DFT results

[TPSS] cubic Al1 N4 Y3 [Pm-3m] (remark: doubtful: it includes the strain energy of another functional's geometry): ΔE_mix vs. Fm-3m YN and Fm-3m AlN = 292.2 meV atom⁻¹
[v2-sregTM] Ta3MoAs4P4 [Cm]: near-Fermi-level density of states (DOS, window half-width ≈ 0.4 eV) = 0.298 states/eV per atom
[r2SCAN] tetragonal Al1 Ga4 Rh1 [I4/mcm]: E_f = -0.4 eV/atom
[HSE06] TaNb3N4 [Amm2], neutral Nb vacancy (site 3 of 3), 24-atom cell, from the pure elements (remark: doubtful: it includes the strain energy of another functional's geometry): defect formation enthalpy ΔHf = 4.4 eV
[r2SCAN] tetragonal Co2 Pd1 Ti2 (100) [P4/mbm], 6.7 Å slab: near-Fermi-level density of states (DOS, window half-width ≈ 0.2 eV) = 0.879 states/eV per atom
[BLYP] rhombohedral Al9 Ca1 Sr2 [R-3m]: near-Fermi-level density of states (DOS, window half-width ≈ 0.4 eV) = 0.410 states/eV per atom
[rVV10] monoclinic Pt1 S6 Ta2 [C2/m], Se substituting for S (SeS) (site 2 of 3), 1-in-18 replacement: substitutional energy = 0.6 eV
[MACE-MPA-0 (machine-learned potential)] orthorhombic Ga1 Sr1 Zn1 [Imm2], neutral Sr vacancy (VSr) (16-fold site), supercell size: 24 atoms, reference: pure elements: defect formation enthalpy ΔHf = 2.0 eV
[r²SCAN+SOC] orthorhombic Ge1 Ti5 (010) [Cmmm], 12.7 Å slab: near-Fermi-level density of states (DOS, window half-width ≈ 0.2 eV) = 1.473 states/eV per atom
[BEEF-vdW] rhombohedral Au2 Pd1 [R-3m] (remark: doubtful: it includes the strain energy of another functional's geometry): E_f = 0.0 eV/atom
[MS0] cubic Ag1 Au1 Ca2 [Fm-3m]: near-Fermi-level density of states (DOS, window half-width ≈ 0.4 eV) = 0.589 states/eV per atom
[PBEsol] tetragonal Cu5 Pt4 (100) [I4/mmm], 3.9 Å slab: E_surf = 2.2 J/m²
[r²SCAN+rVV10] W2SnTe2S2Se2 [P1]: near-Fermi-level density of states (DOS, window half-width ≈ 0.4 eV) = 0.279 states/eV per atom
[BLYP] tetragonal Ag7 Ga2 Mg3 [I4/mmm], neutral Mg vacancy (VMg) (14-fold site), 24-atom supercell: near-Fermi-level density of states (DOS, window half-width ≈ 0.4 eV) = 0.289 states/eV per atom
[r²SCAN+D3(BJ)] rhombohedral Sb10 Se3 [R-3m], neutral Sb vacancy (VSb) (site 3 of 5), 52-atom supercell: mean outward NN displacement Δr around the defect = -0.165 Å, largest atomic shift in the host crystal = 0.538 Å
[BEEF-vdW] monoclinic Au3 Cu2 (001) [C2/m], 8.9 Å slab (remark: doubtful: the k-mesh, or the interpolation on it, may be too coarse): work function Φ = 5.1 eV
[HSE06] Rh2Pd7 [P-31m]: calculated bandgap energy = 0.0 eV
[PBEsol] Cs2AgFeCl6 double perovskite (110), 10.7 Å slab (remark: not the ground state): magnetic moment = 0.5 μB per atom
[mBEEF] In4Ga3P2As5 [R3m], neutral In vacancy (site 2 of 4), 42-atom cell, from the pure elements (remark: doubtful: it includes the strain energy of another functional's geometry): defect formation enthalpy ΔHf = 3.4 eV
[optB86b-vdW] M-YTaO4, Sr substituting for Ta (SrTa), 1-in-4 replacement: net magnetic moment of the simulation cell (spin only) = 3 μB, largest atomic spin magnetic moment = 0.456 μB
[HSE06] tetragonal As2 Ba1 Ru1 Ta1 [I-4m2], Sb substituting for As (SbAs), 1-in-10 replacement: substitutional energy = 1.0 eV
[r2SCAN] tetragonal ordered Hg0.4Zn0.6Te (100) [I-4m2], 6.6 Å slab (remark: doubtful: it includes the strain energy of another functional's geometry): E_surf = 0.3 J/m²
[rVV10] PdTaF6 [C2/m]: volume per atom = 15 Å³ per atom
[PET-MAD-S 1.6 (machine-learned potential)] hexagonal Ag1 Ba2 Ga6 Hg3 [P-6m2]: volume per atom = 24 Å³ per atom